DD-r²SCAN predicts that the vacancy–Mg complex (VIn–MgIn) in c-indium sesquioxide (global-minimum configuration found for each charge state) (remark: not checked against measurements) has an Ω_rel for q = -1 with EF at the valence-band maximum of -1.8 Å3 and a ΔV_rel (q = -1, EF = EC) of -7.5 Å3.
DD-r²SCAN predicts that the Ga–Cu complex (GaAs–CuGa) in zinc-blende gallium monoarsenide (global-minimum configuration found for each charge state) (remark: the spin is unsure) has a relaxation volume ΔV_rel of the 0 charge state of 0.1 Å3, a minimum dE_f/dε over defect orientations for biaxial tensile strain in the (001) plane, charge state 0 of -40 meV/%, a biaxial strain coefficient of the defect formation energy ((001) plane, tensile positive), highest value over all orientations, charge state 0 of 20 meV/%, a dE_f/dε for uniaxial stress ∥ [110] (ε > 0 in tension, q = 0, min. over orientations) of -87 meV/% and a maximum ∂E_form/∂ε over orientations, uniaxial tension along [110] with lateral relaxation, charge state 0 of 47 meV/%.
DD-r²SCAN gives the H–Li complex (H_i–Li_Ga) in wurtzite gallium mononitride (global-minimum configuration found for each charge state) (remark: not checked against measurements) an Ω_rel for q = -1 with EF at the valence-band maximum of 3.7 Å3, a ΔV_rel (q = -1, EF = EC) of -2.3 Å3, a gradient of formation energy against tensile biaxial strain, (001) plane, charge -1, p-type limit (EF at VBM) of -43 meV/% and a ∂E_form/∂ε for [100] uniaxial loading with free lateral relaxation, tensile strain positive, charge -1, Fermi energy at the VBM of -14 meV/%.
DFT-r2SCAN predicts that the vacancy–Hf complex (VN–HfSi) in β-trisilicon tetranitride (P63/m, #176) (global-minimum configuration found for each charge state) (remark: not checked against measurements) has an Ω_rel for q = +1 with EF at the valence-band maximum of 5.3 Å3, a ΔV_rel (q = +1, EF = EC) of 7.6 Å3, a gradient of formation energy against tensile biaxial strain, (001) plane, charge +1, p-type limit (EF at VBM) of -123 meV/%, a strain derivative of the defect formation energy for uniaxial stress along [100] (tensile strain positive), charge state +1, EF at the VBM, minimum over defect orientations of -108 meV/% and a max. dE_f/dε over orientations (uniaxial stress ∥ [100], tensile ε > 0, q = +1, EF = E_VBM) of 33 meV/%.
DFT-r2SCAN gives the La–Ge complex (LaAl–GeAl) in sapphire (aluminium oxide) (global-minimum configuration found for each charge state) (remark: not checked against measurements) an Ω_rel for q = +1 with EF at the valence-band maximum of 19.6 Å3, a ΔV_rel (q = +1, EF = EC) of 27.6 Å3, a gradient of formation energy against tensile biaxial strain, (001) plane, charge +1, p-type limit (EF at VBM) of -565 meV/% and a ∂E_form/∂ε for [100] uniaxial loading with free lateral relaxation, tensile strain positive, charge +1, Fermi energy at the VBM of -199 meV/%.
DD-r²SCAN gives the Cu–Al complex (CuZn–AlZn) in wurtzite zinc monoxide (P63mc, #186) (global-minimum configuration found for each charge state) (remark: not checked against measurements) a relaxation volume ΔV_rel of the 0 charge state of -2.0 Å3, a slope of the defect formation energy versus biaxial strain in the (001) plane (tensile positive) for charge state 0 of 25 meV/%, a dE_f/dε for uniaxial stress ∥ [100] (ε > 0 in tension, q = 0, min. over orientations) of -1 meV/% and a maximum ∂E_form/∂ε over orientations, uniaxial tension along [100] with lateral relaxation, charge state 0 of 12 meV/%.
DD-r²SCAN gives the S–In complex (SO–InHf) in monoclinic hafnium dioxide (global-minimum configuration found for each charge state) (remark: not checked against measurements) an Ω_rel for q = +3 with EF at the valence-band maximum of 12.5 Å3, a ΔV_rel (q = +3, EF = EC) of 16.3 Å3, a gradient of formation energy against tensile biaxial strain, (001) plane, charge +3, p-type limit (EF at VBM) of -149 meV/% and a ∂E_form/∂ε for [100] uniaxial loading with free lateral relaxation, tensile strain positive, charge +3, Fermi energy at the VBM of 44 meV/%.
DFT-r2SCAN gives the vacancy–N complex (V_Zr–N_i) in zirconium disilicide (Cmcm, #63) a defect relaxation volume (216-site supercell) of -3.5 Å3, a minimum interatomic distance between the defect atom and Si of 1.77 angstrom, a N defect to vacant-site-center distance of 1.64 angstrom and a Bader charge of the N defect atom of -2.36 e.